DFT results

compound	symmetry	theory	net magnetic moment μ [μB/atom]
Ir2CoNi	C2/m, #12	HSE06	1.1